Computed values

| crystal | symmetry | case | functional | result | experiment |
|---|---|---|---|---|---|
| Pt$_{3}$Pd$_{2}$Cu | #164 | P = 6 GPa | GGA-PBEsol | power reflection coefficient at 589 nm 73.97 %; n(589 nm) 1.952; optical extinction coefficient at a wavelength of 589 nm 4.614; n(193 nm) 1.326; optical extinction coefficient at a wavelength of 193 nm 1.449 | - |
| Fe$_{5}$Ge | #164 | (11-20) in-plane biaxial strain of -0.5% | GGA-PBEsol | DOS within ~0.2 eV of E$_{F}$ 0.814 states/eV per atom; spin polarization near the Fermi level -22.25 %; largest on-site spin moment 2.359 Bohr magnetons; strain energy 0.650 meV atom⁻¹; average in-plane normal stress (+ tensile, − compressive) -2.071 GPa | - |
| Cd4Hg2SeSTe4 | C222 | -0.5% biaxial strain in the (001) plane | PET-OMat-S+D3(BJ) (machine-learned potential) | strain energy 0.184 meV atom⁻¹; average in-plane normal stress (+ tensile, − compressive) -0.184 GPa | - |
| chalcopyrite silver indium selenide | - | +2.4% strain applied along the [001] axis | B1WC | strong-absorption onset (α = 10 μm⁻¹) 2.180 eV; power reflection coefficient at 589 nm 24.77 %; n(589 nm) 2.911; optical extinction coefficient at a wavelength of 589 nm 0.427; n(193 nm) 2.335; optical extinction coefficient at a wavelength of 193 nm 1.509 | unstrained AgInSe2 (chalcopyrite, I-42d): refractive index 2.62 (at 10600 nm) |